Within DFT-PBEsol, GaSe [No. 58] (remark: without LO-TO splitting) is found to have a highest-frequency Γ mode without LO–TO splitting of 292 cm-1. Experimentally, GaSe (ε, P-6m2) has a highest zone-centre phonon of 308 cm⁻¹ (298 K, A1' mode, Raman).
TiSiO4 [Cmmm] (+3% shear strain between [010] and [001]) was studied in DFT-r2SCAN (remark: without LO-TO splitting), where its highest-frequency Γ mode without LO–TO splitting equals 874 cm-1.
Within DFT-r2SCAN, Cd3Mg2SSe4 [No. 160] ((0001) biaxial strain, ε = +1.5%) is found to have a ΔE vs. the undeformed cell of 3.377 meV per atom and a mean in-plane stress (negative in compression) of 1.316 GPa.
Within DFT-r2SCAN, NaBaAs [P4/nmm] is found to have a lattice constant a of 4.775 Å, a cell length c of 7.963 Å, a mass per unit volume of 4.303 g cm⁻³ and a ⟨dNN⟩ of 3.154 Å.
In2MgN4Si [No. 121] was studied in DFT-r2SCAN, where its theoretical E_gap equals 1.68 eV.
BSi2P [I-42d] (at 2 GPa) was studied in PET-MAD-S 1.6 (machine-learned potential), where its frequency of the lowest Γ-point optical mode (negative values denote imaginary frequencies) equals 212.9 cm-1.
La2FeCoO6 [R-3] was studied in DFT-PBEsol, where its formation enthalpy equals -2.42 eV per atom.
AlAuMg4 [No. 97] was studied in BLYP+SOC, where its formation enthalpy equals -0.33 eV per atom.
Within DFT-r2SCAN, In2MgTe4 [No. 87] is found to have a formation enthalpy of -0.55 eV per atom.
Within DFT-HSE06, Ir2MoTi3 [No. 65] ((001) biaxial strain, ε = -1%) is found to have a mean atomic volume of 14.6 Å3/atom.
Within DSH, MgHg2S3 [Cm] is found to have a theoretical E_gap of 1.94 eV.
Within SevenNet-0 (machine-learned potential), HfMo2Zr [No. 225] is found to have a mean atomic volume of 18.8 Å3/atom.
C3WZr5 [No. 156] was studied in DFT-r2SCAN, where its theoretical E_gap equals 0.00 eV.
Within r2SCAN+rVV10, Ag3Mo [No. 47] is found to have a density of states within about 0.2 eV of the Fermi energy of 0.633 states/eV per atom.
Within DFT-r2SCAN, CuGaTe4Zn2 [No. 121] ((100) biaxial strain, ε = +1.6%) is found to have a ΔE vs. the undeformed cell of 3.110 meV per atom and a mean in-plane stress (negative in compression) of 1.091 GPa.
β-W ((110) biaxial strain, ε = +2.4%) was studied in DFT-PBEsol (remark: without LO-TO splitting), where its highest-frequency Γ mode without LO–TO splitting equals 244 cm-1.
Mo2Ru3Ni [P3m1] was studied in DFT-HSE06, where its density of states within about 0.2 eV of the Fermi energy equals 0.773 states/eV per atom, its Voigt–Reuss–Hill shear modulus equals 118.2 GPa, its VRH Young's modulus equals 313.2 GPa, its elastic constant C11 equals 457.3 GPa, its elastic constant C12 equals 268.2 GPa and its elastic constant C13 equals 175.6 GPa.
Within DFT-PBEsol, Ba5V4O15 [P-3m1] is found to have a mean atomic volume of 12.8 Å3/atom.
Within DFT-PBEsol, Cd5CoLa [No. 123] is found to have a frequency of the lowest Γ-point optical mode (negative values denote imaginary frequencies) of 23.21 cm-1.
Within PBEsol+SOC, FeNiPt [No. 107] is found to have a density of states within about 0.2 eV of the Fermi energy of 0.847 states/eV per atom, a largest atomic spin magnetic moment of 2.745 μ_B and a max. abs. orbital moment on a single atom of 0.058 μ_B.
Within DFT-HSE06, ScHfAl4 [F-43m] is found to have a theoretical E_gap of 0.00 eV.
Within HISS, MgTaCo2 [P4/mmm] (+0.8% biaxial strain in the (001) plane) is found to have a density of states within about 0.2 eV of the Fermi energy of 0.368 states/eV per atom, a spin polarization ratio near the Fermi energy of -16.12 % and a largest atomic spin magnetic moment of 1.730 μ_B.
Within DFT-PBEsol, I5STaTl2 [No. 107] is found to have a conduction-band effective mass of 0.63 mₑ.
HfSiO4 [I41md] was studied in DFT-PBEsol, where its highest zone-center phonon frequency of the computed cell equals 893.1 cm-1.